formula	symmetry	functional	bulk modulus B [GPa]
LaAlTe2	Pm	r2SCAN+rVV10	53
CrTiVSe4	Cm	r2SCAN	65
Al₂ZnSr₈	C2/m	r2SCAN	18
AuSrBaGe₂Si	Fmmm	r2SCAN	59
Ir₂WMg	P4/mmm	r2SCAN	210
La₃Ba₂S₆	C2/m	r2SCAN+rVV10	51
Ti₃CrCu₂S₈	R3̄m	r2SCAN	97
ReCoBa₂O₆	Fm3̄m	r2SCAN+U	141
Al₄Ag₃	R3̄m	r2SCAN	100
B₈O	Cm	r2SCAN	216
InZr₃C₂ MAX phase	-	r2SCAN	147
kiddcreekite (WSnCu₆S₈)	-	r2SCAN	64
Ni₄Mn	I4/m	r2SCAN	188
Co₂₃Hf₆	Fm3̄m	r2SCAN	181
MnSn4Se5	I4	r2SCAN+rVV10	38
Ta₂NiF₁₂	P1̄	r2SCAN+U+rVV10	26